- Mg5Au2In2 (Cmce, #64): r2SCAN plasma frequency ω_p 5.40 eV, rms band velocity at the Fermi level 8.12 ×10⁵ m/s, ρ·λ 14.9 ×10⁻¹⁶ Ω m², lowest free-carrier plasma energy 5.06 eV, ħω_p (max) 5.74 eV, resistivity–mean free path product along the best axis 13.0 ×10⁻¹⁶ Ω m²
- MgRh3(SO4)6 (R3): r2SCAN heat of formation -1.35 eV per atom
- SrGeSe2 (Pmc21, #26): HSE06 theoretical direct gap E_g^dir 1.21 eV, theoretical SOC-corrected band gap 1.08 eV
- KCrH4 (P-1, #2): r2SCAN cell volume per atom 13.0 A^3/atom
- LiVCoGa (F-43m, #216): r2SCAN electron effective mass m* 0.77 m_e
- Ni7AsP2 (I4/mmm): r2SCAN ε′(633 nm) -3.9, imaginary part of the relative permittivity at 633 nm 17
- K2AgH3 (Cmce, #64): r2SCAN cell volume per atom 18.6 A^3/atom
- ZrTaFeRu (P4mm, #99): r2SCAN m(Zr) -0.18 Bohr magnetons, m(Ta) -0.21 Bohr magnetons, m(Fe) 1.74 Bohr magnetons, m(Ru) 0.05 Bohr magnetons
- GeTaS2 (P63/mmc, #194): r2SCAN V_zz(Ge) 7.07 ×10²¹ V/m², EFG asymmetry parameter η at the Ge site 0.00, unsigned quadrupole coupling constant (QCC) of Ge 33.5 MHz, position of the highest-frequency peak in the germanium NQR spectrum 5.58 MHz, V_zz(Ta) -9.99 ×10²¹ V/m², EFG asymmetry parameter η at the Ta site 0.00
- ScCuSn (P63mc, #186): r2SCAN 3d orbital population per Sc atom (occupied states) 1.9, DOS-weighted average of E − E_F over occupied Sc 3d states -2.21 eV, 3d orbital population per Cu atom (occupied states) 9.7, DOS-weighted average of E − E_F over occupied Cu 3d states -3.66 eV, 5s orbital population per Sn atom (occupied states) 1.4, DOS-weighted average of E − E_F over occupied Sn 5s states -8.18 eV
- CaRhSi2 (Cmcm, #63): r2SCAN density of states at the Fermi level 0.39 per eV per atom
- MoBr3Cl (C2/m, #12): r2SCAN+U+rVV10 heat of formation -0.72 eV per atom
- Mg6Zn5In (P2/m, #10): r2SCAN L* 90, CIELAB a* 5, b* (CIELAB color) -3, colour coordinate C* (CIELAB) 6
- LaCeH2S2 (P-6m2): r2SCAN net magnetization 0.17 μ_B/atom
- TlZnAsO4 (P21, #4): r2SCAN 4s orbital population per As atom (occupied states) 0.5, occupied As 4s band center relative to the valence band maximum -8.75 eV, 4p orbital population per As atom (occupied states) 1.2, occupied As 4p band center relative to the valence band maximum -4.95 eV, 2p orbital population per O atom (occupied states) 5.1, occupied O 2p band center relative to the valence band maximum -2.72 eV
- AgCd2AlSe4 (I-42m): r2SCAN+rVV10 n-type DOS effective mass 0.13 m_e, electron effective density of states (Nc) at 300 K 1.2e+18 cm⁻³, energy of the next conduction band above the lowest one 1.77 eV, m_h* 1.3 m_e, hole DOS effective mass 2.6 m_e, effective valence band density of states (300 K) 1e+20 cm⁻³